Simulation summary

formula & space group & case & functional & remark & result \\
\hline
Ir6Zn3AlGa2 & Cmmm & - & HSE06 & - & calculated electronic band gap 0.00 eV \\
ordered Sr2InAu3Sn0.5Ge3.5 & I-42m & - & r²SCAN & - & ρ 8.806 g/cc; average nearest-neighbor distance 2.771 Å; average bond length from Sn to its 4 closest atoms 2.775 Å; average bond length from Ge to its 4 closest atoms 2.693 Å \\
ordered ZnS0.75Se0.25 & Pmc2_1 & point defect Ga_Zn (site 2 of 4), substitution level 1/16 & HSE06 & - & calculated largest E_g near the Fermi energy 1.866 eV; calculated gap between the highest occupied and lowest unoccupied levels 0.000 eV \\
MoPAs & C2/m & point defect Te_P, substitution level 1/12 & HSE06 & doubtful: it includes the strain energy of another functional's geometry & substitution energy 1.92 eV \\